Computed values

vdW-DF-cx predicts that orthorhombic intermetallic VMo (space group Pmmn, orthorhombic) has a mean density of states in a window of roughly ±0.4 eV centred on EF of 0.871 states/eV per atom.